formula	space group	method	formation energy from the elements [eV/atom]
TbNiSi2	Cmcm	r2SCAN meta-GGA	-0.89
Ba2Pd6Cd	R-3m	r2SCAN meta-GGA	-0.55